Simulation summary

HSE06 run on tungsten diarsenide (WAs₂) [C2/m], Zn-on-W substitution, 1-in-12 replacement (remark: doubtful: it includes the strain energy of another functional's geometry) finished: substitutional energy = 1.23 eV
PBEsol run on Ti2InN [P63/mmc], Se substituting for N, 1 in 8 finished: substitutional energy = 4.01 eV
PBEsol run on SrPtCu₄ [P6̄m2], Pd-on-Cu substitution (6-fold site), 1-in-24 replacement finished: substitutional energy = -0.50 eV
HSE06 run on Hf₆InN [R3̄], As-on-N substitution, 1-in-4 replacement finished: substitutional energy = 3.53 eV
r2SCAN run on Ni₂GaO₄ [I4₁/amd], Zn-on-Ga substitution, 1-in-4 replacement finished: substitutional energy = 1.57 eV
r2SCAN run on SrCrF₅ [C2/c], Cl-on-F substitution (site 3 of 3), 1-in-20 replacement finished: substitutional energy = 2.29 eV
TM run on Ti2WMoSe8 [Imm2], Sb substituting for Se (site 3 of 4), 1 in 16 (remark: doubtful: it includes the strain energy of another functional's geometry) finished: substitutional energy = 1.70 eV
rMS-RPBEl run on Ta₇Mo [C2/m], Hf-on-Ta substitution (next to 8 Ta), 1-in-28 replacement (remark: doubtful: it includes the strain energy of another functional's geometry) finished: substitutional energy = 0.43 eV